Calculated properties

reaction 7 AlH3(N(CH3)3)(g) + Ta(CH3)3Cl2(g) → Al3Ta(s) + 3 AlH2(CH3)(g) + AlHCl2(g) + 7 N(CH3)3(g) + 7 H2(g); ωB97M-V with measured sublimation enthalpies and rev-vdW-DF2's formation energy of the solid (remark: this method missed its lab check); enthalpy of reaction at 298 K: 1.16 eV
In-Ga-Zn oxide (amorphous, 1:3:6 metal atomic ratio), Zn atom (bonded to 5 O; 2.42 Å from the defect) at interstitial H (charge +1; as a hydroxyl; nearest metals Zn at 2.4 Å, Zn at 2.5 Å, Zn at 2.7 Å, Ga at 2.9 Å and In at 2.9 Å); r2SCAN (remark: not checked against measurements; a learned potential made the glass; without the cell's charged background, about 0.2 eV higher per unit of positive charge; with the core hole its sign may differ); Zn 1s BE shift (initial state only) vs. mean Zn BE of the defect-free film: -0.15 eV; Zn 1s binding energy shift in the initial-state approximation, relative to the same atom without the defect: 0.43 eV
BCl3/amorphous SiO2 adsorption system, dried surface with strained, exposed silicon and 1.4 free OH per nm², adsorbed as the whole molecule, 0.69 per square nanometre; r2SCAN+rVV10 (remark: one small patch, and a learned potential made the glass; the surface is metastable, as it has a lower form; at best metastable, as a reacted form is lower in r2SCAN+rVV10); shortest B-O bond length between adsorbate and surface: 1.63 Å; largest change in B-Cl bond length on adsorption: 0.094 Å
4H-silicon carbide (No. 186), interstitial N atom (N_i), 4H polytype, charge 0, spin 1/2, about Cs symmetry, nucleus: Si with 4 C at 1.85 to 1.89 Å, 4.4 Å from the atom with the most spin, mean of 2 alike; r2SCAN on HSE06 geometries (remark: the isotropic part lacks core polarization); isotropic part of the ²⁹Si hyperfine tensor: -14.4 MHz; anisotropic ²⁹Si hyperfine constant b (A∥ = a + 2b): -1.48 MHz
CCHCHCO* dissociation into CHCHC* and CO* on Ru(0001); r2SCAN+rVV10//rev-vdW-DF2 (remark: the same calculation in rev-vdW-DF2 missed its lab check; the saddle is mainly another motion than the bond's breaking); Ea from the adsorbed reactant: 0.83 eV
the reaction Mo(NH2)Cl* + H* → Mo(NH2)* + HCl* on Mo/N-terminated β-Mo2N(001); rev-vdW-DF2 (remark: the saddle is only one stage's, and another may be higher; DFT didn't follow the whole path); transition-state Mo–Cl bond length for the bond being broken: 2.37 Å; Cl-H separation at the saddle point for the nascent bond: 1.49 Å; magnitude of the imaginary vibrational wavenumber at the saddle point, slab kept rigid: 624 1/cm; q_Bader(ads) at the TS: -0.30 e; zero-point energy contribution to the forward activation barrier: -0.05 eV
amorphous carbon-doped silicon oxide (SiCOH) with a methyl/Si molar ratio of one third (represented by Si30C10O55H30), reaction Si-CH3 + NH3 → Si-NH2 + CH4 of one molecule with one Si-CH3 bond, at one 1.83 Å bond picked for a low product, with the attacked Si bonded to 3 O and 1 C, and the leaving C to 3 H and 1 Si at angles of 109°, 112° and 113° to the bond, at the transition state; r2SCAN+rVV10 (remark: the glass is a bond-switching model); imaginary-mode wavenumber with the rest of the host held rigid: 1399 1/cm; distance of the departing carbon atom from the attacked silicon atom: 2.38 Å; internuclear distance r between the attacked silicon and the nitrogen of the attacking molecule: 1.85 Å; d(N_molecule–H_transferred): 1.28 Å; C(leaving)–H(transferred) distance: 1.41 Å
anatase TiO2 co-doped with 2 La on Ti and 2 F on O sites per 8 formula units, lowest-energy configuration found, zero stress; PBEsol (remark: the same calculation in r2SCAN+rVV10 missed its lab check; the rutile cell is partly reconstructed; the anatase cell is partly reconstructed; these methods wrongly put other TiO2 phases below rutile); total energy with respect to the rutile phase: -157.4 meV per formula unit